Simulation summary

crystal & symmetry & case & functional & remark & result \\
\hline
wurtzite GaN & P63mc & P on N's site next to P on N's site, charge +1, spin 1/2, about Cs symmetry, nucleus: N with 4 Ga at 1.92 to 1.96 Å, 3.3 Å from the atom with the most spin, mean of 2 alike & r2SCAN on HSE06 geometries & this charge is never the stable one; in a test radical the isotropic part was over 25% off the all-electron value & isotropic ¹⁴N hyperfine coupling a 9.53 MHz; axial ¹⁴N hyperfine coupling b (A∥ = a + 2b) 3.27 MHz \\
hexagonal boron nitride & - & nitrogen-on-boron antisite complexed with interstitial hydrogen, at the measured lattice, charge -2, spin 1/2, about C1 symmetry, nucleus: N with 1 N at 1.35 Å and 2 B at 1.50 to 1.56 Å, part of the defect and with the most spin & r2SCAN on HSE06 geometries & in a test radical the isotropic part was over 25% off the all-electron value & isotropic ¹⁴N hyperfine coupling a 37.0 MHz; axial ¹⁴N hyperfine coupling b (A∥ = a + 2b) 28.6 MHz \\
sinoite (disilicon dinitride oxide) & - & aluminum substituting for silicon complexed with aluminum substituting for silicon, charge 0, spin 1, about C1 symmetry, nucleus: N with 1 Si at 1.73 Å and 2 Al at 1.86 to 1.87 Å, with the most spin & PBEsol on HSE06 geometries & - & isotropic ¹⁴N hyperfine coupling a 7.04 MHz; axial ¹⁴N hyperfine coupling b (A∥ = a + 2b) 14.4 MHz; quadrupole coupling eQVzz/h of ¹⁴N 3.93 MHz; net spin on the atom (in its Voronoi cell) 0.646 electrons \\
wurtzite AlN & P63mc & Ti on Al's site next to Zr on Al's site, charge -1, spin 1/2, about Cs symmetry, nucleus: N with 2 Al at 1.80 Å, 1 Ti at 2.05 Å and 1 Zr at 2.09 Å, 2.09 Å from the atom with the most spin & r2SCAN on HSE06 geometries & the ground state is unsure; in a test radical the isotropic part was over 25% off the all-electron value & isotropic ¹⁴N hyperfine coupling a 0.03 MHz; axial ¹⁴N hyperfine coupling b (A∥ = a + 2b) 1.33 MHz \\
beta-Si3N4 & P63/m & Tc on Si's site, charge +2, spin 1/2, about Cs symmetry, nucleus: N with 2 Si at 1.78 to 1.79 Å and 1 Tc at 1.83 Å, 1.83 Å from the atom with the most spin & DD-PBE0 on HSE06 geometries & - & isotropic ¹⁴N hyperfine coupling a -3.98 MHz; axial ¹⁴N hyperfine coupling b (A∥ = a + 2b) 2.28 MHz; quadrupole coupling eQVzz/h of ¹⁴N 0.90 MHz; net spin on the atom (in its Voronoi cell) 0.008 electrons \\
ordered Hf₀.₅Zr₀.₅O₂ & Pc, monoclinic & nitrogen substituting for oxygen complexed with nitrogen substituting for oxygen, polar orthorhombic phase, Hf and Zr in alternate (001) planes, charge +3, spin 1/2, on the O site with 2 Hf and 1 Zr at a mean 2.11 Å and the O site with 2 Hf and 2 Zr at a mean 2.19 Å, about C1 symmetry, nucleus: N with 1 N at 1.17 Å, 2 Hf at 2.26 to 2.70 Å and 1 Zr at 2.42 Å, part of the defect and with the most spin & DD-PBE0 on HSE06 geometries & - & isotropic ¹⁴N hyperfine coupling a 7.91 MHz; axial ¹⁴N hyperfine coupling b (A∥ = a + 2b) 24.7 MHz; quadrupole coupling eQVzz/h of ¹⁴N 3.61 MHz; net spin on the atom (in its Voronoi cell) 0.457 electrons \\